[DFT-r2SCAN] Co₆Li₂CdSi₃ (cobalt lithium cadmium silicide) (space group Cmmm, No. 65), using the Co₆Zn₂CdSi₃ cell parameters: net magnetization = 0.18 μB per atom
[DFT-r2SCAN] CoNi₁₂Li₃ intermetallic (space group P4/mmm, No. 123): net magnetization = 0.57 μB per atom
[DFT-PBEsol] Yb₂Eu₂Bi₂O (ytterbium europium bismuth oxide) (space group I4/mmm, No. 139) (remark: 4f moments left out): net magnetization = 2.00 μB per atom
[DFT-r2SCAN] L12 Fe₃Ge, +1% (001) biaxial strain: net magnetization = 1.96 μB per atom [experiment: unstrained Fe3Ge (cubic, Pm-3m): saturation moment per atom 1.65 μB]
[DFT-PBEsol] CoNiFeCu intermetallic (space group Pmm2, No. 25): net magnetization = 1.18 μB per atom
[PBEsol+SOC] UAuP₂ (uranium gold phosphide) (space group I4/mmm, No. 139) (remark: doubtful): net magnetization = 0.01 μB per atom
[DFT (LDA)] Co₄Pt₅Ni intermetallic (space group P4/mmm, No. 123), external pressure of 1.5 GPa: net magnetization = 0.97 μB per atom
[LDA+U] MnSO₄ (space group Cmcm, No. 63), under +4.5% shear between [010] and [100]: net magnetization = 0.83 μB per atom
[DFT-PBEsol] Fe3Co4Si (space group Cmmm): net magnetization = 1.69 μB per atom
[DFT-r2SCAN] TiAu₂ intermetallic (space group I4/mmm, No. 139), under +3.6% shear between [100] and [001]: net magnetization = 0.18 μB per atom
[WC] MnAu₄Cd₃ intermetallic (space group I4/mmm, No. 139): net magnetization = 0.51 μB per atom
[DFT (LDA)] RuCo2NiGe2 (space group P3m1): net magnetization = 0.10 μB per atom
[r2SCAN+rVV10] MoSn₂S₄Se₂ (space group C2/m, No. 12), +2% (001) biaxial strain: net magnetization = 0.22 μB per atom
[r2SCAN+D3(BJ)] 1T-VSe2 (space group P-3m1), at 0.5 GPa: net magnetization = 0.36 μB per atom
[MS-B86bl] ordered MoIn₀.₅Ga₀.₅O₄ (space group Imm2, No. 44): net magnetization = 0.17 μB per atom
[DFT-r2SCAN] FePtNi₄ intermetallic (space group Cmmm, No. 65), +4.5% (100) biaxial strain, out-of-plane dimension fixed: net magnetization = 1.13 μB per atom